DFT results

crystal & case & theory & remark & bulk-to-segregation-site energy difference for the solute, substitutional in bulk NiAl as reference (negative = exothermic segregation) [eV] \\
\hline
Cu substituting for Ni at the Σ3 (111)[1$\bar{1}$0] symmetric tilt grain boundary in NiAl with the CsCl structure & Ni substitutional site, 1.2 Å off the boundary plane, 1 solute/0.57 nm² & r2SCAN meta-GGA & not checked against measurements & -0.21 \\